Computed values

| formula | symmetry | theory | result | measured |
|---|---|---|---|---|
| NbAsO3 | P2_1/m, #11 | r²SCAN+rVV10 | density 4.53 g cm⁻³; decomposition energy ΔEd (compound minus competing phases) 103 meV/atom; cohesive energy 5.84 eV/atom | - |
| MgGeO3 | C2/m | r²SCAN | density 4.74 g cm⁻³; decomposition energy ΔEd (compound minus competing phases) 91 meV/atom; cohesive energy 5.08 eV/atom | MgGeO3 (ilmenite, R-3): density 4.97 g/cm³ |
| BaLaMn2O5 (barium lanthanum manganese oxide) | P4/nmm, #129 | r²SCAN+U | density 6.20 g cm⁻³; decomposition energy ΔEd (compound minus competing phases) -33 meV/atom; density of states at the Fermi level 0.06 per eV per atom | - |
| Th2Fe3Si4 (thorium iron silicide) | Cmcm, #63 | r²SCAN | density 8.21 g cm⁻³; decomposition energy ΔEd (compound minus competing phases) 6 meV/atom; cohesive energy 5.52 eV/atom; density of states at the Fermi level 0.53 per eV per atom | - |